We ran SOGGA on a (0001)-oriented surface of RhPt4 in R-3m (11.2 Å slab) and found that its near-Fermi-level density of states (DOS, window half-width ≈ 0.2 eV) is 1.912 states/eV per atom. When the (11-20) surface of GaB2P2Sb in P3m1 (3.6 Å film) is calculated with r2SCAN, the valence band maximum below the vacuum level is 5.5 eV. When a P atom occupying a N lattice site (PN) in Fe3PtN in R-3m (1-in-7 replacement) is calculated with PBEsol, the substitution energy E_sub is 2.3 eV. We ran vdW-DF-C09 on a (100)-oriented surface of Ag2HgGeSe4 in I-42m (14.7 Å slab) and found that its calculated VBM–CBM gap is 0.4 eV. We ran r2SCAN on a (11-20)-oriented surface of ordered Cd0.6Zn0.4S0.2Se0.8 in R3m (8.3 Å slab) and found that its surface energy σ is 0.4 J m-2. We ran r²SCAN+D3(BJ) on a neutral S vacancy (site 2 of 7) in TaW3S7Se in Cm (24-atom cell) and found that its near-Fermi-level density of states (DOS, window half-width ≈ 0.4 eV) is 0.285 states/eV per atom. We ran r2SCAN on a neutral W vacancy defect (VW) in WMo2CrN4 in P-6m2 (32-site supercell) and found that its average outward movement of the atoms coordinating the defect site is 0.043 Å and its largest displacement of a host atom is 0.192 Å. We ran LDA on the (11-20) surface of ZnCN2 in R-3m (9.7 Å film) and found that its E_vac − E_CBM is 4.0 eV. We ran r2SCAN on Ru3CoAl4 in P4/mmm and found that its lattice parameter a is 2.950 Å and its c lattice constant is 11.79 Å. When a (100)-oriented surface of Ir3Ni in I4/mmm (3.7 Å slab) is calculated with r2SCAN, the calculated VBM–CBM gap is 0.0 eV. When a Ge atom occupying an In lattice site (GeIn) (11-fold site) in SrAg6In4 in P3 (1-in-12 replacement) is calculated with HSE06, the near-Fermi-level density of states (DOS, window half-width ≈ 0.4 eV) is 0.328 states/eV per atom. We ran HSE06 on a (100) film of La2SnSe5 (about 12 Å thick (on the ordered crystal's own axes)) and found that its calculated VBM–CBM gap is 0.0 eV.